Q: What does r2SCAN give for cubic potassium hexabromotellurate (Fm-3m, #225)?
A: The effective mass of electrons is 0.39 m_0.